[LDA] Br6K3Lu (space group R3) (remark: doubtful: it includes the strain energy of another functional's geometry): enthalpy of formation = -2.03 eV atom⁻¹
[LAK] AgSbSr2 (space group R-3m) (remark: doubtful: the gap is so narrow that the bands may be inverted): average electron effective mass = 0.18 m_0
[r2SCAN+SOC] Al8LaZn3 (space group P3m1): enthalpy of formation = 0.04 eV atom⁻¹
[optB86b-vdW] F7HMgSrZn2 (space group Amm2) (remark: doubtful: it includes the strain energy of another functional's geometry): SrMgZn2F8–SrMgZn2H8 mixing energy (Cmmm endmembers as reference) = -6.438 meV per atom